Simulation summary

- CdCl2, 2D form: r2SCAN meta-GGA in-plane ⟨Y_2D⟩ 28.26 N/m
- LaLuAl2O6 [#155]: DFT (PBEsol) (remark: without LO-TO splitting) highest Γ-point phonon frequency 759 cm-1
- NaCsGeH6 [F-43m]: DFT (PBEsol) bulk modulus B_0 21 GPa
- NiO, sheet, on the lattice of CuO: rSCAN vacuum work function 4.89 eV